formula, space group, system, theory, remark, result, observed
Cu6AlSn, Pmm2, "neutral Cu vacancy (site 1 of 4), 32-atom cell", PBEsol, -, density of states within about 0.4 eV of the Fermi level 0.304 states/eV per atom, -
ordered GaTe0.25S0.75, -, 2D slab, r²SCAN, doubtful, electron affinity 3.96 eV, -
hexagonal ordered Ge1.5Si1.5N4, P-6, "point defect Si_Ge⁰, 28-atom simulation cell, with respect to the elemental phases", PET-OMAD-S (machine-learned potential), -, formation energy -2.43 eV, -
trigonal YSc2N3(10-10), P-3m1, 11.3 Å slab, PBE, -, work function 3.60 eV, -
hexagonal SnO2, P63/mmc, -, HSE06, -, calculated band gap 3.44 eV, SnO2 (P42/mnm): band gap = 3.64 eV
TiO2-II(001), Pbcn, 7.4 Å slab, PBE, -, mean distance to the nearest neighbour 1.857 Å; distance between the film's outermost nuclei 6.452 Å; shortest distance between two atoms 1.792 Å, -
orthorhombic Ag2S, Cmcm, "point defect N_S, 1/8 substitution", PBE, -, substitution energy 3.33 eV, -
AlN, -, "point defect V_Al⁰, simulation box of 36 atoms", HSE06@PBE, -, calculated widest gap near the Fermi level 3.048 eV; calculated gap between filled and empty levels 0.813 eV; net spin moment of the cell 3 μB; largest spin moment on one atom 0.221 μB, "undoped AlN (wurtzite, P63mc): band gap = 6.1 eV (0 K)"
trigonal Ge2Sb2Se5, P-3m1, "2D slab, 1 monolayer", rev-vdW-DF2, -, calculated band gap 0.60 eV, -
InSb, -, "(110)-oriented slab, approximately 9 Å thick, with As on the outermost Sb sites", PBE, -, ionization energy 4.75 eV, -
trigonal Ce2YO3, P-3m1, "point defect Hf_Y, 1/4 substitution", PBEsol, doubtful, substitution energy 1.36 eV, -
alpha-NaAlO2, R-3m, "(11-20) surface, 4.3 Å film", optB86b-vdW, doubtful: it includes the strain energy of another functional's geometry, surface energy 1.84 J/m2, -
cubic Mo4GaS8(001), F-43m, 4.8 Å slab, PBEsol, -, net magnetic moment 0.02 μB/atom, -
monoclinic Mg2Cd2ZnHgTe6, C2, -, r²SCAN, -, bulk modulus 41 GPa, -
ScHf5, P-62m, -, PBEsol, -, density of states within about 0.4 eV of the Fermi level 0.830 states/eV per atom, -
GaS, -, "point defect Se_S in a sheet, 1/18 substitution", PBEsol, -, substitution energy 0.24 eV, -